DFT results

Crystal	Case	Theory	Remark	Shortest O–Hf bond [angstrom]	Longest O–Hf bond length [angstrom]	O–C bond length to the adsorbate [angstrom]
bare (001) surface of monoclinic HfO$_{2}$	surface O atom (bonded to 2 Hf, and to C of the adsorbate; level with the adsorbate-free surface's top heavy atom) beside intact adsorbed hexafluorobutadiene, coverage 0.95 per nm²	r²SCAN+rVV10	the surface is metastable, as it has a lower form; at best metastable, as a reacted form is lower; a bond of the surface opens	2.16	2.25	1.33